First-principles data

Calculations on a single Cu adatom on Cu(100) with a 3:1 Cu:Pb mixed surface layer with r²SCAN+rVV10 (remark: the added element's arrangement is assumed) yield a shortest distance to an Cu atom at the transition state of the lowest-barrier hop of 2.25 angstrom, a z$_{TS}$ − z$_{top}$(clean) for the lowest-barrier hop of 1.17 angstrom, a q$_{Bader}$(TS), lowest-barrier hop of -0.01 e and an abs(m$_{s}$) of the adatom from Hirshfeld partitioning, saddle point of the lowest-barrier hop of 0.00 Bohr magnetons.